First-principles data

| compound | system | theory | remark | E_segr vs the same defect in bulk NiSi2 (<0 = bound) [eV] |
|---|---|---|---|---|
| diffusion of the interstitial F along the coincidence interface of Si-terminated NiSi2(111) with Ti-terminated TiN(111) | commensurate 7:12 interface supercell, rotated 10.9°, TiN strained -2.8%/-2.8% | r²SCAN | this method missed its lab check; an idealized interface | -2.59 |
| diffusion of the interstitial C along the coincidence interface of Si-terminated NiSi2(111) with Ta-terminated WC-type TaN(0001) | commensurate 7:12 interface supercell, rotated 10.9°, TaN strained -1%/-1% | r²SCAN | this method missed its lab check; an idealized interface | -2.72 |
| diffusion of the interstitial B along the Σ5 (310)[001] symmetric tilt grain boundary in fluorite NiSi2 | - | RPBE | not checked against measurements; some host atoms leave their sites in the lowest form | -2.79 |